First-principles data

Q: What does RPBE//r2SCAN+rVV10 give for the removal of one surface atom as AlCl3(g) on hydroxylated α-Al2O3(0001) (15.3 nm⁻² bridging OH) with 5.8 nm⁻² adsorbed HCl (1.37 nm² slab cell) (remark: not checked against measurements; an upper bound)?
A: The removal energy at the easiest site found, with any ligands taken from the surface is 1.82 eV.

Q: What does r2SCAN+rVV10 give for the removal of one surface atom as SiF4(g) on rearranged bare (0001) surface of β-Si3N4 after fluorine replaces 5.3 nitrogen atoms per square nanometer in a ratio of 3 F to one N (1.50 nm² slab cell) (remark: not checked against measurements; a rebuilt layer, which a real surface needn't reach; an upper bound)?
A: The removal energy at the easiest site found, with any ligands taken from the surface is 1.75 eV.

Task: estimate the rev-vdW-DF2//r2SCAN+rVV10 result for the removal of one surface atom as H2O(g) on HF-covered hydroxylated anatase TiO2(001) (terminal OH density 4.7 nm⁻², HF coverage 4.7 nm⁻²) (1.28 nm² slab cell) (remark: not checked against measurements; a rebuilt layer, which a real surface needn't reach; an upper bound).
Answer: removal energy at the easiest site found, with any ligands taken from the surface 0.89 eV

Task: estimate the RPBE//r2SCAN+rVV10 result for the removal of one surface atom as RuO4(g) on initially bare RuAl(110), after adsorbing 23.9 O per nm² (1.00 nm² cell) (remark: not checked against measurements; a rebuilt layer, which a real surface needn't reach; an upper bound; r2SCAN+rVV10's magnetism here may be an artefact).
Answer: removal energy at the easiest site found, with any ligands taken from the surface 10.10 eV